First-principles data

At the RPBE//r2SCAN+rVV10 level, the etch reaction MnCl2(s) + dmpe(g) → MnCl2(dmpe)(g) (dmpe = 1,2-bis(dimethylphosphino)ethane) of periodic bulk crystal of MnCl2 (space group R-3m) (remark: only r2SCAN+rVV10 has a lab check's verdict) shows a ΔE_overall per atom removed of -0.47 eV.
According to PBE0-D3(BJ)/SMD//B3LYP-D4, the aqueous cleavage of the Si-O bond of Si(OH)2F-OSi(OH)3 (a cluster model of SiO2) by HF2⁻ (4 further explicit waters, etchant at 1 mol/L, associative path) (remark: this method missed its lab check) has a Gibbs energy change ΔG for forming the prereaction complex from the separated reactants at 25 °C of -18.3 kJ mol⁻¹, an activation free energy ΔG‡ from the isolated reactants to TS1 at 25 °C (H transfer with formation of the Si-F bond) of 15.8 kJ mol⁻¹, a free energy ΔG of the reaction intermediate referenced to infinitely separated reactants (adduct, 25 °C) of -0.7 kJ mol⁻¹ and a G_rel of the product complex (25 °C, reference: infinitely separated reactants) of -14.2 kJ mol⁻¹.
At the r2SCAN+rVV10 level, an isolated Mo adatom on strained Al(111) (in-plane ε_xx = ε_yy = −3%) (remark: the adatom is metastable, as it's lower once it enters or rearranges the surface; functionals disagree on its spin) shows an adatom–surface-atom exchange energy of -2.941 eV.
At the r2SCAN+rVV10//rev-vdW-DF2 level, C5H6(ad) → C5H5(ad) + H(ad) on the (111) facet of Cu (remark: the same calculation in rev-vdW-DF2 missed its lab check) shows an E_a from the adsorbed reactant of 0.57 eV and an E_TS relative to the gas-phase reactant of -0.41 eV.
According to r2SCAN with half a core hole, an O atom (neighbours Ga at 1.94 Å (which has 5 O), Zn at 2.04 Å (4 O), Zn at 2.19 Å (4 O), Zn at 2.22 Å (5 O)) in amorphous phase of In-Ga-Zn-O with 1:3:6 cation stoichiometry (non-defective cell, melt-quench realization 5, spectrum broadened by 1 eV, photon energies calibrated using the experimental ZnO peak) (remark: not checked against measurements; a learned potential made the glass) has a peak absorption cross section at the oxygen K edge (1st peak out of 3) of 1.35 Mb, an oxygen K-edge photoabsorption cross section at peak 2 of 3 of 0.95 Mb and an absolute height of the 3rd of 3 oxygen K-edge absorption peaks of 0.55 Mb.
At the LAK with a full core hole on r2SCAN geometries level, an O atom (neighbours Ga at 1.84 Å (which has 4 O), Ga at 2.08 Å (5 O), In at 2.18 Å (6 O)) in amorphous phase of In-Ga-Zn-O with 1:3:2 cation stoichiometry (non-defective cell, melt-quench realization 6, spectrum broadened by 1 eV, photon energies calibrated using the experimental ZnO peak) (remark: such values missed their lab check; a learned potential made the glass) shows a photon energy at which the O K-edge absorption cross section first reaches 0.25 Mb of 532.12 eV, an O K-edge absorption centroid position in the 528–548 eV window of 538.22 eV and an O K-edge absorption peak energy (single peak) of 534.2 eV.
At the LAK ΔSCF on r2SCAN geometries level, a Ga atom (neighbours O at 1.83, 1.84, 1.84 and 1.92 Å; nearest metal Ga at 2.81 Å; 3.63 Å from the defect) at interstitial H (charge +1; as a hydroxyl; nearest metals Ga at 2.3 Å, Ga at 2.4 Å, Ga at 2.7 Å, Ga at 2.9 Å and Ga at 3.0 Å) in amorphous oxide of Ga and Zn in the atomic ratio 5:1 (remark: not checked against measurements; a learned potential made the glass; without the cell's charged background, about 0.2 eV higher per unit of positive charge) shows a Ga 2p core-level shift (CLS) from the mean Ga binding energy in the pristine film of -0.25 eV.
At the HSE06 hybrid DFT level, hafnium-site titanium next to oxygen-site nitrogen in m-HfO2 (charge 0, spin 1/2, on the O site with 3 Hf at a mean 2.08 Å, about C1 symmetry, nucleus: O with 1 Ti at 1.87 Å and 2 Hf at 2.12 to 2.19 Å, 2.65 Å from the atom with the most spin) (remark: this charge is never the stable one) shows an integrated p spin density inside the atomic PAW sphere of 0.049 electrons.
According to RPBE + transition-state theory with a kT/h prefactor, an Hf3≡O• dangling bond near the a-HfO2/1L WS2 interface (1.8 Å into the amorphous HfO2 from interface 1, total charge 0, reaction: O-H + H′2 → O-H′ + HH′) (remark: one path at one site in one model; an end point may not be fully relaxed; more than one step, with one saddle converged; not checked against measurements) has a log10(k_forward [s⁻¹]), ZPE included, at 125 °C of -0.3 and a log10(k_forward [s⁻¹]), ZPE included, at 400 °C of 5.3.
According to LAK on r2SCAN geometries, a Zn atom (bonded to 4 O; 3.87 Å from the defect) at an O vacancy (charge +2; the missing O was bonded to 2 Ga and 2 Zn; nearest metals Ga at 2.2 Å, Zn at 2.4 Å, Zn at 2.5 Å, Ga at 2.6 Å and Ga at 3.2 Å) in amorphous oxide of Ga and Zn in the atomic ratio 1:1 (remark: such values missed their lab check; a learned potential made the glass) has a QCC C_Q for Zn-67 of 17.6 MHz.
At the PBEsol on r2SCAN+rVV10 geometries level, a vacuum-separated Hf0.5Zr0.5O2 (110) slab containing 12 cation planes and constructed from the tetragonal structure (space group P42/nmc) (orientation given in the axes of a 3.6 × 3.6 × 5.2 Å cell, Hf planes alternating with Zr planes, both faces clean) (remark: not checked against measurements; it may have no barrier to the lower form; only metastable) shows an absolute value of the vacuum-level discontinuity across the film of 0.01 eV.
According to r2SCAN ΔSCF on r2SCAN+rVV10 geometries, a C atom (in C3H9Si; bonded to 3 H and Si; one of 3 alike) of reacted SiMe3Cl (split into C3H9Si (on F) and Cl (on Al)) on AlN(0001), with three F for every four top Al atoms (coverage 1.00 per nm²) (remark: not checked against measurements; the slab has an unscreened polarization field; other products may be lower) has a C 1s BE shift referenced to C attached to 3 H and one Si in chlorotrimethylsilane vapor of -0.82 eV, a C 1s ΔE_i, initial-state part, relative to C bonded to 3 H and Si in gaseous TMCS of 0.00 eV and a screening part of the carbon 1s chemical shift, ref. C bound to 3 H and Si in gaseous TMCS of -0.82 eV.
According to ωB97M-V/SMD//B3LYP-D4, H2O2/HF oxidation of the Ge-Ge bond in Ge(GeH3)2(OH)-GeH3, a cluster model of germanium, in water (3 extra explicit H2O, preassociated etchant at 1 mol/L, multistep oxidation) (remark: this method missed its lab check; ωB97M-V's barriers for Ge and SiGe are far above those from measured etch rates) has a gas-phase electronic component of the free-energy barrier at 25 °C of 173.3 kJ mol⁻¹, a continuum solvation contribution to the Gibbs energy of activation at 25 °C of -77.7 kJ mol⁻¹, a vibrational zero-point term in the activation Gibbs energy at T = 25 °C of -5.5 kJ mol⁻¹, a thermal enthalpy term ΔH‡_therm of the Gibbs energy of activation at 25 °C of 6.6 kJ mol⁻¹ and an entropic contribution (−TΔS‡) to the Gibbs free energy of activation at 25 °C of 40.4 kJ mol⁻¹.
According to HSE06 hybrid DFT, aluminum on a lattice site next to aluminum on a lattice site in Si-I (spin-polarized, total moment 0 μB at charge state 0 and 1 μB at charge state -1) has a ΔQ (0/-1) of 1.63 amu^½ Å and a maximum ionic displacement between the 0 and -1 charge states of 0.18 angstrom.
At the HSE06 on r2SCAN geometries level, diamond (Fd-3m) with Al on 3.12% of the C sites (5.5×10²¹ cm⁻³) (periodic array of neutral dopants, at the undoped r2SCAN lattice, no spin-orbit coupling) (remark: not checked against measurements; its carriers are neither clearly free nor bound) shows an energy shift of the bottom of the conduction band on doping, with the cores of the host atoms lined up of 0.180 eV, a remaining spectral weight at the bottom of the conduction band of 90 % and an atom-projected weight of Al at the conduction band edge E_C of 5.8 %.
At the r2SCAN meta-GGA level, W diffusion along the coincidence interface of Rh(111) with Al-terminated α-Al2O3(0001) (commensurate 3:1 interface supercell, rotated 30°, Al2O3 strained -2.2%/-2.2%) (remark: this method missed its lab check; an idealized interface; the cell's two interfaces act on each other across the thin layer) shows a relative energy of substitutional W, referenced to the most stable W state there of 0.00 eV and a ΔE(W_Rh–V_Rh) vs. the lowest-energy W configuration there of 0.84 eV.